| Compound | Space group | System | Theory | Remark | Electron affinity [eV] | experiment |
|---|---|---|---|---|---|---|
| rutile-type magnesium fluoride(001) surface | - | film 7.7 angstroms in thickness | LDA | - | 2.08 | - |
| rutile (titanium dioxide) | - | (101) surface plane, film 5.0 angstroms in thickness | PBE | - | 4.44 | TiO2 (rutile, P42/mnm): electron affinity 3.9 eV (approximate) |
| orthorhombic Cl1 Cs1 O3(100) surface | Pmn2_1 | film 9.8 angstroms in thickness | PBE | - | 1.11 | - |
| Ge1 S2 Se4 Sn2 | - | 2D form | PBEsol | doubtful | 5.38 | - |
| rhombohedral As3 Ga5 P2(11-20) surface | R3m | film 6.0 angstroms in thickness | LDA | - | 4.92 | - |
| orthorhombic Al1 B1 N2(010) surface | Pmc2_1 | film 15.0 angstroms in thickness | HSE06@PBE | - | 2.85 | - |
| monoclinic Cl6 Mg2 Zn1 | C2/m | 2D form, 1L | PBE+D3(BJ) | - | 2.97 | - |
| tetragonal Bi1 Nb1 O8 Si2(100) surface | I-4m2 | film 3.4 angstroms in thickness | PBE | - | 5.31 | - |
| orthorhombic Mo1 Te4 W1 | Pmma | 2D form, 1L | rev-vdW-DF2 | - | 3.87 | - |
| magnesium telluride | - | (11-20) slab, ~9 Å thick, outermost Te replaced by Se | PW91 | - | 3.32 | - |
| 1T-SnSSe | - | 2D form, 3-layer slab | r2SCAN | doubtful | 5.07 | - |
| tetragonal Al1 In2 Sb3(100) surface | I-4m2 | film 6.8 angstroms in thickness | WC | - | 4.52 | - |
| cadmium chloride | - | bromine incorporated on the chlorine sublattice (BrCl) in a sheet, 1 out of 24 | rev-vdW-DF2 | - | 4.27 | - |
| orthorhombic C1 Ge1 Si2(100) surface | Pmn2_1 | film 3.4 angstroms in thickness | LDA | - | 4.30 | - |
| monoclinic dicopper tin trisulfide(010) surface | - | film 11.6 angstroms in thickness | PBE | - | 4.84 | - |
| In4GaSb5 | Cm | (010) surface, 4.6 Å film | PBE | - | 3.81 | - |
| monoclinic Ge3 Sn1(010) surface | P2_1/m | H-terminated 6.2 Å slab | PBEsol | - | 3.29 | - |
| tetragonal hafnia(100) surface | - | film 3.6 angstroms in thickness | PBE | - | 2.17 | HfO2 (phase not stated): electron affinity 2.5 eV |
| 6R-lead(II) iodide | - | 2D form, 3-layer slab | r²SCAN+rVV10 | - | 3.74 | - |
| monoclinic Bi2 Sb2 Se3 Te3 | Cm | 2D form, 2-layer slab | LDA | doubtful | 4.99 | - |
| Mg2Hg2ZnTe5 | Cm | (010) surface, 9.0 Å film | PBEsol | - | 3.92 | - |
| O4 Sn3 Zn1 | - | 2D form | PBE | doubtful | 2.35 | - |
| GST124 | - | neutral tellurium-on-germanium antisite (TeGe) in a sheet, simulation box of 28 atoms | optB86b-vdW | doubtful | 4.27 | - |
| Al6 S2 Se1 Te3 | - | 2D form | WC | doubtful | 3.81 | - |
| monoclinic arsenic selenide | C2/m | 2D form, 1L | LDA | - | 4.67 | - |
| Mo4 S1 Se3 Te4 | - | 2D form | PBEsol | doubtful | 4.31 | - |
| β-AlGaO3 | C2/m | (100) surface, 5.9 Å film | HSE06@PBE | - | 3.48 | - |
| rhombohedral As1 B1 Ga1 Sb1(11-20) surface | R3m | film 7.7 angstroms in thickness | WC | - | 4.32 | - |
| HfTiO4 | Pc | (010) surface, 5.3 Å film | optB88-vdW | - | 4.48 | - |
| 1T-tin diselenide | P-3m1 | 2D form, 4-layer slab | r2SCAN | - | 5.31 | SnSe2 (P-3m1): electron affinity 5.18 eV (n-type) |
| Pb4SnSe5 | R-3m | (11-20) surface, 8.7 Å film | r2SCAN | - | 3.59 | - |
| monoclinic Ge1 O4 Sn1(001) surface | P2/c | film 5.1 angstroms in thickness | HSE06 | - | 5.50 | - |